Calculated properties

formula; symmetry; system; functional; remark; result
NiPtIn3; P2/m; -; r2SCAN meta-GGA; -; density of states within about 0.2 eV of the Fermi energy 0.266 states/eV per atom
Cu6Pb; R-3m; -; r2SCAN meta-GGA; -; "density of states within about 0.2 eV of the Fermi energy 0.292 states/eV per atom; polycrystalline shear modulus in the Voigt-Reuss-Hill approximation 19.66 GPa; polycrystalline Young's modulus (Hill) 55.39 GPa; elastic tensor component C11 194.9 GPa; elastic tensor component C12 95.96 GPa; elastic tensor component C13 76.42 GPa"
Cr2Rh3; I4/mmm; +2.25% shear strain between [110] and [001]; DFT (PBEsol); -; "density of states within about 0.2 eV of the Fermi energy 0.970 states/eV per atom; E_strained − E_unstrained 3.637 meV per atom; shearing stress (τ) 4.066 GPa"
L12 PdCu3; Pm-3m; +2% uniaxial strain along [001]; mBEEF; -; "density of states within about 0.2 eV of the Fermi energy 0.370 states/eV per atom; ⟨v_F⟩ 7.139 10⁵ m/s"
RhNiCu3Al5; P4mm; +2% biaxial strain in the (100) plane; r2SCAN+SOC; -; density of states within about 0.2 eV of the Fermi energy 0.290 states/eV per atom
MnN2Se2; P-3m1; -1.5% biaxial strain in the (0001) plane; rev-vdW-DF2; -; "density of states within about 0.2 eV of the Fermi energy 0.265 states/eV per atom; spin polarization near the Fermi level -47.87 %; largest on-site spin moment 2.667 μB; E_strained − E_unstrained 2.420 meV per atom; average in-plane stress (tensile positive) -1.164 GPa"
LuPt2Al2; P4/nmm; -1% uniaxial strain along [110]; r2SCAN meta-GGA; -; "density of states within about 0.2 eV of the Fermi energy 0.429 states/eV per atom; E_strained − E_unstrained 0.948 meV per atom; longitudinal stress in uniaxial tension (+) or compression (−) -1.630 GPa"
Sc3N; R-3c; -; mBEEF; doubtful: the average over energy may be far from the value at the Fermi level itself, and can even change the other way; density of states within about 0.2 eV of the Fermi energy 1.220 states/eV per atom
NiCuAl2; P4/mmm; -; DFT-LDA; -; "density of states within about 0.2 eV of the Fermi energy 0.226 states/eV per atom; ⟨v_F⟩ 9.189 10⁵ m/s"
Sc3TiO; Pm-3m; on the lattice of Sc3SnO; DFT-LDA; -; "density of states within about 0.2 eV of the Fermi energy 1.567 states/eV per atom; spin polarization near the Fermi level -3.86 %"
VRh2Ga; I4/mmm; -; TASK; -; "density of states within about 0.2 eV of the Fermi energy 0.521 states/eV per atom; ⟨v_F⟩ 4.066 10⁵ m/s; spin polarization near the Fermi level 44.88 %; largest on-site spin moment 1.300 μB"
NiAs-type TiSb; P63/mmc; -; DFT (PBEsol); -; density of states within about 0.2 eV of the Fermi energy 0.860 states/eV per atom
Y3Sc3RhPbSi; P-6; -; MS2; doubtful: the average over energy may be far from the value at the Fermi level itself, and can even change the other way; density of states within about 0.2 eV of the Fermi energy 1.016 states/eV per atom
HfZr3Sb2P2; P3m1; -1% biaxial strain in the (10-10) plane; vdW-DF; -; density of states within about 0.2 eV of the Fermi energy 0.255 states/eV per atom
Ag3BiO4; P-43m; -; optPBE-vdW; -; density of states within about 0.2 eV of the Fermi energy 0.633 states/eV per atom
SrMnAlIn2; P4/mmm; -; r2SCAN meta-GGA; "not the ground state; doubtful"; density of states within about 0.2 eV of the Fermi energy 0.253 states/eV per atom
ZrGa; Cmcm; on the lattice of ZrSi; HSE06 hybrid DFT; -; "density of states within about 0.2 eV of the Fermi energy 0.429 states/eV per atom; ⟨v_F⟩ 5.610 10⁵ m/s"
Mn7NiN2; P4/mmm; on the lattice of Mn7PdN2; DFT (PBEsol); doubtful; "density of states within about 0.2 eV of the Fermi energy 0.908 states/eV per atom; spin polarization near the Fermi level -30.46 %; largest on-site spin moment 2.942 μB"
PdNiCuSn; Pmmm; +1.2% shear strain between [001] and [010]; HSE06 hybrid DFT; -; "density of states within about 0.2 eV of the Fermi energy 0.312 states/eV per atom; ⟨v_F⟩ 7.892 10⁵ m/s; E_strained − E_unstrained 0.475 meV per atom; shearing stress (τ) 0.877 GPa"
Cu2SiSe4; I-42m; +2.4% biaxial strain in the (110) plane; HSE06 hybrid DFT; -; density of states within about 0.2 eV of the Fermi energy 0.624 states/eV per atom
NbIr2; C2/m; -; r2SCAN meta-GGA; -; "density of states within about 0.2 eV of the Fermi energy 0.848 states/eV per atom; polycrystalline shear modulus in the Voigt-Reuss-Hill approximation 114.3 GPa; polycrystalline Young's modulus (Hill) 302.9 GPa; isotropic Poisson ratio (VRH) 0.325; polycrystalline P-wave velocity 5.059 km s⁻¹; transverse sound velocity v_t of the polycrystalline aggregate 2.576 km s⁻¹"
TiCoNi2; P4/mmm; -; LAK; doubtful; "density of states within about 0.2 eV of the Fermi energy 0.385 states/eV per atom; ⟨v_F⟩ 2.197 10⁵ m/s; spin polarization near the Fermi level -84.27 %; largest on-site spin moment 1.183 μB"
Pt2FeNi; Imm2; -; HSE06 hybrid DFT; -; "density of states within about 0.2 eV of the Fermi energy 0.306 states/eV per atom; spin polarization near the Fermi level -17.89 %; largest on-site spin moment 3.538 μB"
W3Al; P4/mmm; on the lattice of Nb3Al; DFT (PBEsol); -; "density of states within about 0.2 eV of the Fermi energy 0.876 states/eV per atom; ⟨v_F⟩ 3.346 10⁵ m/s"
Lu4AsTe3; Cmmm; at 1.5 GPa; MS-B86bl; -; density of states within about 0.2 eV of the Fermi energy 0.377 states/eV per atom
Sr2In; P-62m; -; LDA (VWN); doubtful; density of states within about 0.2 eV of the Fermi energy 0.985 states/eV per atom
NbSn2S2Se4; P3m1; -; MS2; -; density of states within about 0.2 eV of the Fermi energy 0.548 states/eV per atom
ReCoIn; I4mm; on the lattice of MnCoIn; PBEsol+SOC; -; density of states within about 0.2 eV of the Fermi energy 1.159 states/eV per atom
Au4AgCuAl2; R-3m; +6.75% shear strain between [11-20] and [1-100]; r2SCAN meta-GGA; -; "density of states within about 0.2 eV of the Fermi energy 0.248 states/eV per atom; E_strained − E_unstrained 9.517 meV per atom; shearing stress (τ) 2.657 GPa"
Pd2In; C2/m; -; r2SCAN+SOC; -; density of states within about 0.2 eV of the Fermi energy 0.281 states/eV per atom
Sc2MnCdC; P4/mmm; on the lattice of Sc2MnAuC; HSE03; doubtful; density of states within about 0.2 eV of the Fermi energy 0.421 states/eV per atom
RuCuAl4; C2/m; -; DFT (PBEsol); -; density of states within about 0.2 eV of the Fermi energy 0.223 states/eV per atom